| Crystal | System | Method | Remark | Result |
|---|---|---|---|---|
| adlayer of cod on Al/Cu-terminated θ-CuAl2(101) | 1.88 nm² cell, cod: 1,5-cyclooctadiene | rev-vdW-DF2 | not checked against measurements; a forced packing, past saturation | average adsorption energy per adsorbate at a coverage of 4.3 nm⁻² (negative if bound) 0.11 eV |
| NO(ads) on RuAl(110), mixed Al–Ru termination | in-plane cell area 1.01 nm² | RPBE//rev-vdW-DF2 | not checked against measurements | average adsorption energy per adsorbate at a coverage of 1.0 nm⁻² (negative if bound) -2.42 eV; average adsorption energy per adsorbate at a coverage of 3.9 nm⁻² (negative if bound) -2.54 eV; average adsorption energy per adsorbate at a coverage of 5.9 nm⁻² (negative if bound) -2.47 eV; average adsorption energy per adsorbate at a coverage of 7.9 nm⁻² (negative if bound) -2.41 eV; average adsorption energy per adsorbate at a coverage of 8.9 nm⁻² (negative if bound) -2.13 eV; average adsorption energy per adsorbate at a coverage of 11.8 nm⁻² (negative if bound) -1.50 eV |
| adlayer of 1,5-cyclooctadiene on the Rh(100) surface | 1.16 nm² cell, cod: 1,5-cyclooctadiene | RPBE//rev-vdW-DF2 | not checked against measurements; lies above a mixture of thinner and denser layers in rev-vdW-DF2 | average adsorption energy per adsorbate at a coverage of 2.6 nm⁻² (negative if bound) 0.13 eV |
| an adlayer of MoO2 on Mo(321) | 1.11 nm² cell | rev-vdW-DF2 | not checked against measurements | average adsorption energy per adsorbate at a coverage of 0.9 nm⁻² (negative if bound) -7.70 eV; average adsorption energy per adsorbate at a coverage of 2.7 nm⁻² (negative if bound) -7.88 eV; average adsorption energy per adsorbate at a coverage of 3.6 nm⁻² (negative if bound) -7.78 eV; average adsorption energy per adsorbate at a coverage of 4.5 nm⁻² (negative if bound) -7.63 eV; average adsorption energy per adsorbate at a coverage of 5.4 nm⁻² (negative if bound) -7.51 eV; average adsorption energy per adsorbate at a coverage of 8.1 nm⁻² (negative if bound) -6.65 eV |